First-principles data

At the hybrid DFT (HSE06) level, O-deficient site (V_O) with 2 H added, close to the monoclinic HfO2(001)/a-SiO2 interface (defect depth 1.5 Å from interface 1, host m-HfO2) (remark: one site in one model; the passivant doesn't stay bonded at the defect; its depth differs with its charge; this method missed its lab check) shows an a_iso (177Hf, atom with the most spin, q = +3) of 187.3 MHz.